## Na3AlCr2O6 [C2/m]
r2SCAN+U results
net spin moment: 0.0 μB per atom

## Co3RuP2 [Pmn21]
r2SCAN+rVV10 results
net spin moment: 0.5 μB per atom

## CaSO4·2H2O [C2/c]
r2SCAN+rVV10 results
net spin moment: 0.0 μB per atom

## trirutile Ta2VO6
r2SCAN+U results
net spin moment: 0.0 μB per atom

## Ba2ZnMoO6 [Fm-3m]
r2SCANh results
net spin moment: 0.0 μB per atom

## BiNi9TeS8 [P4/mmm]
r2SCAN results
remark: the magnetic order is undecided
net spin moment: 0.0 μB per atom

## Be2CrN3 [P63/mmc]
r2SCAN results
remark: the magnetic order is undecided
net spin moment: 0.2 μB per atom

## C14 Laves phase KPb2
PBE results
net spin moment: 0.0 μB per atom

## MgBr2·2H2O [C2/m]
r2SCAN+D3 results
net spin moment: 0.0 μB per atom

## Na4Co3F12 [P-1]
r2SCAN+U results
net spin moment: 0.3 μB per atom

## Li4Ni3Fe4O11 [C2/m]
r2SCAN+U results
net spin moment: 0.0 μB per atom

## CrMnPt2 [P4/mmm]
r2SCAN results
net spin moment: 0.2 μB per atom

## Ca2RuO3Cl [Pmc21]
r2SCAN+rVV10 results
remark: the magnetic order is undecided
net spin moment: 0.1 μB per atom

## barium fluorogermanate (BaGeF6) [P42/mcm]
r2SCAN results
net spin moment: 0.0 μB per atom

## Li7Ca2CuN4 [Imm2]
r2SCAN results
net spin moment: 0.0 μB per atom

## Ra3BaSi2O4 [P21/m]
r2SCAN results
net spin moment: 0.0 μB per atom

## cesium hexachlorotungstate(V) (CsWCl6) [C2/c]
r2SCAN+U results
remark: the magnetic order is undecided
net spin moment: 0.1 μB per atom

## Tl2Au4Se3 [Pmmn]
r2SCAN+rVV10 results
net spin moment: 0.0 μB per atom

## Cs4HgSb2 [R-3m]
r2SCAN+rVV10 results
net spin moment: 0.0 μB per atom

## Sc2NiSi6 [I4/mmm]
r2SCAN results
net spin moment: 0.0 μB per atom

## LiPd3 [Cmmm]
PBEsol results
net spin moment: 0.0 μB per atom

## TiVMn [P4mm]
r2SCAN results
net spin moment: 0.0 μB per atom

## RbTlI2 [I41/amd]
r2SCAN results
net spin moment: 0.0 μB per atom

## NaPbSbTe3 [Cm]
r2SCAN+rVV10 results
net spin moment: 0.0 μB per atom